Calculated properties

formula & symmetry & theory & result \\
\hline
Tl3Ce3PaS8 & R-3m & HSE & calculated smallest valence-to-conduction band separation at the same k-point 1.95 eV \\
Lu₂CuO₄ & I4/mmm, No. 139 & HSE & calculated smallest valence-to-conduction band separation at the same k-point 3.31 eV \\
Rb₂AgGaF₆ & Fm3̄m, No. 225 & r²SCAN & calculated smallest valence-to-conduction band separation at the same k-point 3.05 eV \\
Ba₂InGaSe₅ & Cmc2₁, No. 36 & HSE & calculated smallest valence-to-conduction band separation at the same k-point 1.98 eV; calculated band gap including spin-orbit coupling 1.88 eV \\
BeIn2Br4 & P21/m & HSE & calculated smallest valence-to-conduction band separation at the same k-point 3.28 eV; calculated band gap including spin-orbit coupling 3.17 eV \\
Li3PaSn2Te6 & C2/m & HSE & calculated smallest valence-to-conduction band separation at the same k-point 1.22 eV; calculated band gap including spin-orbit coupling 0.97 eV; calculated direct gap E_g,dir with spin-orbit coupling included 1.07 eV \\
KBaAs & P6₃/mmc, No. 194 & HSE & calculated smallest valence-to-conduction band separation at the same k-point 1.21 eV; calculated band gap including spin-orbit coupling 1.10 eV \\
K₃BiP₂S₈ & P2₁2₁2₁, No. 19 & r2SCAN+rVV10 & calculated smallest valence-to-conduction band separation at the same k-point 2.23 eV; calculated band gap including spin-orbit coupling 1.79 eV \\
K₄CuAuSb₂ & C2/m, No. 12 & HSE & calculated smallest valence-to-conduction band separation at the same k-point 1.81 eV; calculated band gap including spin-orbit coupling 1.56 eV; calculated direct gap E_g,dir with spin-orbit coupling included 1.75 eV \\
CaBeB₁₄ & Imma, No. 74 & HSE & calculated smallest valence-to-conduction band separation at the same k-point 1.97 eV; calculated band gap including spin-orbit coupling 1.42 eV \\
Ba₄Fe₃Se₁₀ & P2₁/c, No. 14 & r2SCAN+rVV10 & calculated smallest valence-to-conduction band separation at the same k-point 0.57 eV \\
C₁₈H₁₂N₂O₄Zn & P1̄, No. 2 & HSE & calculated smallest valence-to-conduction band separation at the same k-point 3.97 eV; calculated band gap including spin-orbit coupling 3.95 eV \\